r2SCAN on HSE06 geometries gives interstitial N in monoclinic ZrO2 in P21/c (charge +2, spin 1/2, about C1 symmetry, nucleus: Zr with 7 O at 2.04 to 2.46 Å, 3.3 Å from the atom with the most spin) (remark: the isotropic part lacks core polarization; in a test radical the isotropic part was over 25% off the all-electron value) an axial ⁹¹Zr hyperfine coupling b (A∥ = a + 2b) of -1.43 MHz.
hybrid DFT (HSE06) gives a vacancy of O next to a vacancy of Zr in HfZrO4 in Pc (polar orthorhombic phase, Hf and Zr in alternate (001) planes, charge -1, spin 1/2, on the O site with 1 Hf and 2 Zr at a mean 2.11 Å, about C1 symmetry, nucleus: Zr with 7 O at 2.07 to 2.27 Å, 3.79 Å from the atom with the most spin) (remark: this charge is never the stable one; the isotropic part lacks core polarization) an axial ⁹¹Zr hyperfine coupling b (A∥ = a + 2b) of -1.26 MHz.